Relaxed structures from a DFT study of Mg on Ga's site next to Si on Ga's site in GaP (F-43m)

They can include metastable forms, forms that only their symmetry keeps from distorting, and reference structures, such as a clean host or a free molecule. Many lattices were held, and may come from another functional. Learned potentials proposed many of the starting structures, and made any amorphous part.

A supercell with the defect (106 Ga, 1 Mg, 108 P and 1 Si atoms), relaxed in r2SCAN:
216
Lattice="0 0 16.3558 0 16.3559 0 -16.3559 0 0" pbc="T T T"
Ga -5.452 -0.001 0.001
Ga -8.169 2.733 -0.001
Ga -2.74 2.74 0.004
Ga -5.453 5.451 -0.001
Ga -0.006 5.46 0.006
Ga -13.63 8.187 0.001
Ga -2.738 8.168 0.001
Ga -5.45 10.905 0
Ga -0.007 10.892 0.027
Ga -8.181 13.624 0.006
Ga -10.902 16.333 0.024
P -9.539 1.381 1.346
P -12.268 4.072 1.347
P -1.335 14.992 1.346
P -14.99 1.358 1.375
P -4.088 1.362 1.363
P -6.812 4.092 1.363
P -1.365 4.09 1.365
P -14.992 6.817 1.363
P -9.542 6.812 1.361
P -4.097 6.809 1.365
P -12.268 9.547 1.363
P -6.814 9.54 1.363
P -1.383 9.521 1.362
P -15.049 12.22 1.41
P -9.548 12.266 1.364
P -4.083 12.27 1.36
P -12.218 15.044 1.428
P -6.816 14.993 1.362
Ga -13.602 0.008 2.748
Ga -8.186 -0.001 2.72
Ga -10.904 2.724 2.727
Ga -5.452 2.724 2.727
Ga 0 2.727 2.728
Ga -13.631 5.445 2.718
Ga -8.178 5.453 2.726
Ga -2.728 5.453 2.729
Ga -10.909 8.182 2.721
Ga -5.454 8.179 2.727
Ga -0.002 8.179 2.73
Ga -13.654 10.9 2.73
Ga -8.182 10.908 2.722
Ga -2.726 10.902 2.728
Ga -10.892 13.649 2.74
Ga -5.45 13.63 2.725
Ga -0.006 13.603 2.738
Ga -2.711 16.351 2.712
P -12.265 1.384 4.112
P -6.817 1.363 4.085
P -1.361 1.361 4.088
P -14.993 4.09 4.09
P -9.541 4.089 4.087
P -4.089 4.087 4.09
P -12.268 6.811 4.085
P -6.816 6.815 4.089
P -1.365 6.813 4.091
P -14.992 9.524 4.106
P -9.543 9.542 4.088
P -4.091 9.539 4.09
P -12.268 12.267 4.082
P -6.814 12.267 4.089
P -1.383 12.267 4.108
P -14.993 14.992 4.084
P -9.522 14.993 4.108
P -4.083 14.996 4.084
Ga -8.176 2.726 5.45
Ga -10.903 5.455 5.449
Ga -8.18 8.181 5.449
Ga -10.909 10.909 5.448
Ga -13.63 13.628 5.443
Ga -16.351 16.35 5.446
Ga -10.9 0.002 5.452
Ga -5.45 0 5.45
Ga -13.628 2.738 5.462
Ga -2.725 2.723 5.451
Ga -5.452 5.453 5.451
Ga -0.001 5.452 5.453
Ga -13.631 8.167 5.462
Ga -2.727 8.178 5.452
Ga -5.454 10.903 5.451
Ga -0.002 10.9 5.451
Ga -8.167 13.632 5.463
Ga -2.738 13.629 5.461
P -14.994 1.365 6.813
P -9.537 1.364 6.816
P -4.084 1.362 6.818
P -12.264 4.096 6.82
P -6.814 4.089 6.814
P -1.363 4.087 6.816
P -14.994 6.805 6.825
P -9.54 6.817 6.813
P -4.089 6.814 6.816
P -12.268 9.545 6.819
P -6.816 9.541 6.815
P -1.365 9.538 6.817
P -14.992 12.267 6.813
P -9.542 12.268 6.817
P -4.096 12.265 6.821
P -12.266 14.992 6.811
P -6.813 14.997 6.825
P -1.364 14.995 6.815
Ga -13.629 0 8.166
Ga -8.185 0.003 8.186
Ga -2.719 -0.001 8.183
Ga -10.895 2.733 8.17
Ga -5.45 2.726 8.177
Ga 0.001 2.724 8.176
Ga -13.628 5.446 8.184
Ga -8.175 5.455 8.175
Ga -2.726 5.452 8.178
Ga -10.903 8.181 8.175
Ga -5.452 8.179 8.177
Ga -0.001 8.177 8.178
Ga -13.631 10.912 8.184
Ga -8.178 10.904 8.177
Ga -2.728 10.901 8.177
Ga -10.906 13.633 8.178
Ga -5.453 13.631 8.179
Ga -0.006 13.624 8.17
P -12.264 1.366 9.529
P -6.814 1.363 9.542
P -14.995 4.082 9.548
P -9.537 4.09 9.539
P -4.087 4.088 9.542
P -12.264 6.81 9.534
P -6.814 6.816 9.541
P -1.363 6.814 9.543
P -14.993 9.54 9.54
P -9.541 9.542 9.541
P -4.089 9.54 9.543
P -6.812 12.267 9.538
P -1.365 12.265 9.539
P -14.993 14.993 9.532
P -4.093 14.996 9.537
P -1.35 1.365 9.554
P -12.268 12.283 9.557
P -9.556 14.995 9.556
Ga -10.913 0.024 10.911
Ga -5.453 0 10.904
Ga -13.602 2.738 10.891
Ga -8.172 2.73 10.9
Ga -2.726 2.724 10.905
Ga -10.895 5.46 10.897
Ga -5.451 5.453 10.904
Ga 0.001 5.454 10.906
Ga -13.628 8.167 10.892
Ga -8.176 8.18 10.904
Ga -2.725 8.179 10.906
Ga -10.904 10.903 10.906
Ga -5.452 10.903 10.905
Ga -0.001 10.902 10.902
Ga -13.658 13.634 10.913
Ga -8.169 13.631 10.897
Ga -2.74 13.625 10.89
Ga 0.001 16.332 10.904
P -12.265 9.518 12.245
P -9.539 12.284 12.249
P -1.386 14.993 12.25
P -14.946 1.346 12.284
P -9.533 1.363 12.267
P -4.091 1.365 12.265
P -12.264 4.101 12.263
P -6.814 4.088 12.267
P -1.35 4.076 12.265
P -14.994 6.817 12.265
P -9.537 6.814 12.265
P -4.084 6.811 12.268
P -6.817 9.545 12.267
P -1.361 9.542 12.269
P -14.99 12.255 12.272
P -4.088 12.267 12.268
P -12.316 15.042 12.317
P -6.813 14.993 12.266
Si -13.656 0.02 13.61
Ga -2.734 0.001 13.629
Ga -10.913 2.719 13.606
Ga -5.453 2.726 13.629
Ga -8.185 5.444 13.627
Ga -2.719 5.446 13.631
Ga -13.629 5.463 13.629
Ga -16.351 8.183 13.636
Ga -10.9 8.178 13.628
Ga -5.45 8.18 13.629
Ga -13.602 10.882 13.621
Ga -8.186 10.91 13.63
Ga -2.711 10.918 13.634
Ga -5.452 13.629 13.631
Ga 0.002 13.653 13.592
Ga -8.174 16.35 13.636
Ga 0.001 2.726 13.654
Ga -10.902 13.606 13.653
P -12.316 1.312 14.944
P -12.218 12.202 14.941
P -14.994 15.106 14.88
P -6.813 1.363 14.992
P -1.386 1.38 14.993
P -14.993 4.098 14.993
P -9.556 4.074 14.99
P -4.093 4.093 14.99
P -12.266 6.818 14.993
P -6.813 6.805 14.988
P -1.364 6.815 14.991
P -14.993 9.545 14.994
P -9.522 9.522 14.992
P -4.083 9.546 14.99
P -6.816 12.268 14.992
P -1.335 12.283 14.993
P -9.541 14.992 14.994
P -4.088 14.992 14.994
Ga 0.001 0.038 16.332
Ga -10.892 10.89 16.336
Ga -13.658 2.717 16.352
Ga -10.906 5.452 16.353
Ga -8.167 8.167 16.354
Mg -13.62 13.632 16.353
Ga -2.714 13.632 16.353
